[MACE-MPA-0 (machine-learned potential)] WTiSiC3 (space group P3m1): incompressibility = 180 GPa